With DD-PBE0 on HSE06 geometries, we obtain for a calcium dopant on a gallium site in alpha-gallium nitride (charge +1, spin 1, about Cs symmetry, nucleus: Ga with 4 N at 1.91 to 1.98 Å, 1.98 Å from the atom with the most spin, mean of 2 alike) a ⁶⁹Ga quadrupolar coupling constant C<sub>Q</sub> of 23.3 MHz and a Voronoi atomic spin population ρ of -0.005 electrons.